Q: What does DFT (PBEsol) give for a neutral H vacancy in FrAsH (C2/m) (36-atom cell) (remark: doubtful: the moment doesn't fit the electron count, so bands are partly filled on this k-mesh)?
A: The total spin magnetic moment of the cell is 0.750 μB and the maximum atom-resolved spin moment is 0.160 μB.